PBEsol on HSE06 geometries run on zinc-blende SiGe (F-43m), vacancy of Ge, an ordered alloy, charge -3, spin 1/2, about C2v symmetry, nucleus: Ge with 4 Si at 2.40 to 2.43 Å, 6.51 Å from the atom with the most spin, mean of 2 alike (remark: a lower, rearranged state exists; the state is in doubt; the isotropic part lacks core polarization) finished: isotropic ⁷³Ge hyperfine coupling a = -3.56 MHz, axial ⁷³Ge hyperfine coupling b (A∥ = a + 2b) = -0.91 MHz